ZrGe<sub>3</sub>Si<sub>2</sub>N<sub>8</sub> in Pm by MACE-MPA-0 (machine-learned potential) → formation energy from the elements -0.6 eV atom⁻¹
In<sub>3</sub>AlO<sub>6</sub> in Cm by DFT-PBEsol (remark: doubtful: it includes the strain energy of another functional's geometry) → formation energy from the elements -1.9 eV atom⁻¹